Compound; System; Functional; Shortest interfacial C–Mo bond, adsorbate C to surface Mo [Å]; Longest C–H bond in the adsorbed species [Å]
CH2CHCH2-precovered Mo(321) (2.7 CH2CHCH2 per nm²) with adsorbed CH3; slab cell with a surface area of 1.11 nm²; rev-vdW-DF2; 2.25; 1.13